Computed values

At the r²SCAN level, monoclinic silver gallium bismuth selenide Ag3Ga2BiSe6 (C2/m) shows a formation energy of -0.34 eV per atom.